DFT results

Task: estimate the DFT-PBEsol result for hexagonal Cu3Ir (space group P-6m2).
Answer: elastic constant C33 333.6 GPa, elastic constant C44 56.72 GPa, Drude plasma energy (mean over directions) 7.131 eV, Drude plasma energy (in the basal plane) 7.669 eV, Drude plasma energy (along c) 5.912 eV and resistivity times mean free path, ρλ (mean over directions) 6.961 10⁻¹⁶ Ω m²